{"compound": "gaseous AsMe2(iPr)", "system": "name: isopropyldimethylarsine", "method": "r2SCAN-D4//ωB97X-D3(BJ)", "adiabatic ionization energy [eV]": 7.65}
{"compound": "gaseous Mg(NMe2)", "system": "name: (dimethylamido)magnesium", "method": "r2SCAN-D4//ωB97X-D3(BJ)", "remark": "not checked against measurements; a ground state's spin is unsure", "adiabatic ionization energy [eV]": 6.73}
{"compound": "gaseous CF3CH", "method": "ωB97M-V//ωB97X-D3(BJ)", "remark": "not checked against measurements", "adiabatic ionization energy (the cation is rearranged) [eV]": 7.50}
{"compound": "gaseous CF3CHCCF3", "method": "ωB97M-V//ωB97X-D3(BJ)", "remark": "not checked against measurements", "adiabatic ionization energy [eV]": 9.65}
{"compound": "gaseous GaCl2(NEtMe)", "system": "name: dichloro(ethylmethylamido)gallium", "method": "ωB97M-V//ωB97X-D3(BJ)", "remark": "not checked against measurements", "adiabatic ionization energy [eV]": 8.25, "adiabatic electron affinity [eV]": 1.19, "anion vertical detachment energy [eV]": 2.37}
{"compound": "gaseous PtH", "system": "name: platinum monohydride", "method": "r2SCAN-D4//ωB97X-D3(BJ)", "remark": "not checked against measurements; includes a large, rough spin-orbit shift; the ion may have a lower form", "adiabatic ionization energy [eV]": 9.46}
{"compound": "gaseous Ta(NMe2)", "system": "name: (dimethylamido)tantalum", "method": "ωB97M-V//ωB97X-D3(BJ)", "remark": "not checked against measurements; a ground state's spin is unsure", "adiabatic ionization energy [eV]": 6.66}
{"compound": "gaseous NbCl4(OH2)", "system": "name: aquatetrachloroniobium", "method": "ωB97M-V//ωB97X-D3(BJ)", "remark": "not checked against measurements", "adiabatic ionization energy [eV]": 7.63}